Calculated properties

Calculations on an indium-on-magnesium substitution (site 1 of 2) in MgS (P6_3mc) (1 of 16 replaced) with r2SCAN+rVV10 (remark: doubtful: the moment doesn't fit the electron count, so bands are partly filled on this k-mesh) yield a net spin magnetic moment per cell of 0.778 μ_B and a largest single-site spin moment (m_max) of 0.166 μ_B. With r2SCAN meta-GGA, we obtain for Co2C(100) surface (Pnnm) (6.5-Å-thick slab) (remark: doubtful: it includes the strain energy of another functional's geometry) a specific surface energy of 2.28 J m-2. With DFT (PBEsol), we obtain for RuNiCo (Imm2) a ΔH_f of 0.12 eV atom⁻¹. Calculations on a cadmium-on-magnesium substitution in AlB2-type MgB2 (P6/mmm) (1 of 8 replaced) with DFT (PBE) yield an a-axis length of 3.086 Å, a lattice parameter c of 3.563 Å, an average bond length at the dopant site (12 nearest neighbors) of 2.560 Å and a relative variation of the volume per atom of 2.057 %. Calculations on Mg6P2SbAs (C2/m) with r2SCAN meta-GGA yield a mean density of states in a window of roughly ±0.4 eV centred on E_F of 0.068 states/eV per atom. Calculations on ReSTe(001) surface (F-43m) (10.0-Å-thick slab) with DFT (PBEsol) yield a vacuum work function of 4.67 eV. Calculations on NaC(110) surface (I4_1/acd) (7.1-Å-thick slab) with PBE0@PBE yield a calculated electronic band gap of 5.32 eV. Calculations on a silver-on-gold substitution (site 1 of 2) in In2Sn2Au (C2) (1 of 6 replaced) with r2SCAN meta-GGA yield a mean density of states in a window of roughly ±0.4 eV centred on E_F of 0.383 states/eV per atom. With DFT (PBE), we obtain for HfSiC2 (P3m1) an a-axis length of 3.319 Å, a lattice parameter c of 11.12 Å, a volumetric mass density of 7.215 g cm⁻³, an average nearest-neighbor distance ⟨d_NN⟩ of 1.992 Å and a shortest interatomic distance of 1.891 Å. With r2SCAN meta-GGA, we obtain for PtTiSi2(010) surface (Pmc2_1) (4.7-Å-thick slab) a specific surface energy of 1.27 J m-2. Calculations on an atomically thin sheet of Ga2TeSe (R3m) (layer number N = 1) with DFT-LDA (remark: doubtful) yield an ionization energy of 5.56 eV. With optB88-vdW, we obtain for SnSi5Ge6 (Pmm2) a calculated largest spacing between adjacent energy levels near the Fermi level of 0.299 eV and a calculated energy separation between the highest filled and lowest empty states of 0.299 eV. With PET-OMAD-S+D3(BJ) (machine-learned potential), we obtain for In4Se3S (C2/m) a min. optical phonon freq. at Γ (imag. as negative) of 21.70 cm-1. Calculations on a neutral Se-on-Bi antisite in LiBiSe2 (R-3m) (28-atom cell) with DFT (PBE) yield an average displacement of first-nearest-neighbor atoms away from the defect site of -0.178 Å and a maximum change in position of a host atom of 0.182 Å. With DFT (PBEsol), we obtain for the (001) surface of KNaTe (Pnma) (9.2 Å film) a calculated direct gap E_g,dir of 1.855 eV. With LAK, we obtain for a (100) film of BaHCl (about 9 Å thick, with Ca for the outermost Ba) an ionization energy of 6.32 eV. Calculations on the (11-20) surface of ZnGeN2 (R3m) (9.5 Å film) with PET-OMat-S+D3(BJ) (machine-learned potential) yield a specific surface energy of 1.49 J m-2. With DFT (PBE), we obtain for the neutral iridium self-interstitial in hexagonal close-packed Ir (cell size N_atoms = 36) a mean density of states in a window of roughly ±0.4 eV centred on E_F of 1.161 states/eV per atom. Calculations on SnSb2Te4 (R-3m) with HSE06 hybrid DFT yield a calculated electronic band gap of 0.27 eV. With DFT (PBEsol), we obtain for VScSi2(010) surface (Pmc2_1) (15.1-Å-thick slab) a mean density of states in a window of roughly ±0.2 eV centred on E_F of 0.668 states/eV per atom. Calculations on W2TiVO8 (Cmmm) with DFT (PBE) (remark: doubtful) yield an incompressibility of 245 GPa. Calculations on a sheet of MoSTe (R3m) (2 layers) with HSE06 hybrid DFT yield a calculated direct gap E_g,dir of 0.692 eV. With r2SCAN meta-GGA, we obtain for CdMgSe2(110) surface (I-42d) (4.2-Å-thick slab) an ionization energy of 6.34 eV. With r2SCAN+rVV10, we obtain for a sheet of VSnS4 (C2/m) (2 layers) a mean density of states in a window of roughly ±0.2 eV centred on E_F of 0.270 states/eV per atom, a spin polarization near E_F of 81.56 % and a largest single-site spin moment (m_max) of 1.143 μ_B. With PBE0@PBE, we obtain for Al2GaP2N(100) surface (Imm2) (9.0-Å-thick slab) a conduction band minimum below the vacuum level of 3.74 eV. With PET-OMat-S (machine-learned potential), we obtain for ZrHf2C2N (C2/m) a ΔH_f of -1.32 eV atom⁻¹. Calculations on GeHfO4(10-10) surface (P6_3mc) (5.2-Å-thick slab) with r2SCAN meta-GGA (remark: doubtful) yield a shortest interatomic distance of 1.650 Å. With HSE03, we obtain for the (11-20) surface of ScGaN2 (P3m1) (6.7 Å film) an ionization energy of 4.91 eV. Calculations on Li2CPN (Fmm2) with DFT (PBE) (remark: doubtful: it includes the strain energy of another functional's geometry) yield a mixing enthalpy with respect to I4/mmm Li2CN2 and I4/mmm Li2CP2 of 60.75 meV atom⁻¹. Calculations on the (100) surface of lautite (CuAsS) (Pnma) (11.3 Å film) with DFT (PBEsol) yield an average nearest-neighbor distance ⟨d_NN⟩ of 2.244 Å, a geometric slab thickness excluding atomic radii of 9.596 Å and a shortest interatomic distance of 2.204 Å. Calculations on an atomically thin sheet of GeSSe (P3m1) (4 monolayers) with PBEsol+D3 (remark: doubtful) yield a vacuum work function of 5.98 eV. With HSE06 hybrid DFT, we obtain for InScN2(010) surface (Pmmn) (9.1-Å-thick slab) a conduction band minimum below the vacuum level of 2.25 eV.